Mg4CuGa (C2/c), neutral Mg interstitial, 24-atom cell, from the pure elements by GAM (remark: doubtful: it includes the strain energy of another functional's geometry) => defect formation enthalpy ΔHf 0.39 eV